the product complex of the gas-phase protolysis W((CH3)3CN)2(N(CH3)2)2 + N2H4 → W((CH3)3CN)2(N(CH3)2)(NH2NH) + HN(CH3)2, singlet by ωB97X-D3(BJ) → distance between the H and N atoms that become bonded in the reaction 1.03 Å, MBO of the H–N bond that forms in the reaction 0.90